DFT results

Crystal; Space group; Case; Method; Remark; Total magnetization of the cell [μ_B]; Largest local magnetic moment (spin contribution) [μ_B]
GaAl4Sb5; R3m; neutral Ga vacancy, 40-atom cell; DFT-LDA; doubtful; 0.188; 0.062
B3 aluminium phosphide; -; neutral P vacancy defect (v_P), calculated in a cell of 54 atoms; r²SCAN; doubtful: the moment doesn't fit the electron count, so bands are partly filled on this k-mesh; 0.746; 0.038
sodium metaantimonite (NaSbO₂); No. 15; neutral Sb vacancy defect (v_Sb), calculated in a cell of 32 atoms; GGA-PBEsol; -; 0.954; 0.071
rhombohedral BiFeO3; R3c; neutral O vacancy, 30-atom cell; GGA-PBE; -; 0.005; 3.705
Li₃Cl₂Br; No. 12; substitutional S on the Br site (S_Br), site fraction 1/5; r²SCAN; -; 1; 0.480
Sr₃Sn₂O₇; No. 63; substitutional Nb on the Sn site (Nb_Sn), site fraction 1/4; BLYP; doubtful; 0.000; 0.000
HgTe; F-43m; Bi substituting for Te, 25% Bi; GGA-PBE; doubtful; 0.285; 0.058
thortveitite-type YDS; -; substitutional Ga on the Si site (Ga_Si), Ga doping level: 25%; r²SCAN; -; 1; 0.466